DFT results

## NiAgCu4 [Cm]
DFT (PBE) results
energy of formation: 0.1 eV/atom

## ordered TiW₀.₅Mo₀.₅Si₂ [Pm]
RPBE results
remark: doubtful: it includes the strain energy of another functional's geometry
energy of formation: -0.4 eV/atom

## TeO2 [P43212]
SCAN results
remark: doubtful: it includes the strain energy of another functional's geometry
energy of formation: -1.1 eV/atom
measured: formation enthalpy = -322.6 kJ/mol (298 K)

## VO₂ [P-3m1]
DFT (LDA) results
remark: doubtful: it includes the strain energy of another functional's geometry
energy of formation: -2.5 eV/atom
measured: VO2 (P21/c): formation enthalpy = -716.1 kJ/mol, or -2.474 eV/atom (298 K)

## LuAlO₃ [R-3c]
MACE-MPA-0 (machine-learned potential) results
energy of formation: -3.5 eV/atom

## AgCNS [P6₃mc]
DFT (PBE) results
energy of formation: 0.2 eV/atom
measured: AgCNS (thiocyanate, C2/c): formation enthalpy = 21 kcal/mol (298 K)

## SnGeSb2Te5 [P1], P1 order with 56% unlike pairs
DFT (PBE) results
remark: doubtful: it includes the strain energy of another functional's geometry
energy of formation: -0.1 eV/atom

## Zn4SSe3 [Cm], Cm order with 46% unlike pairs
PBE+D3 results
energy of formation: -0.8 eV/atom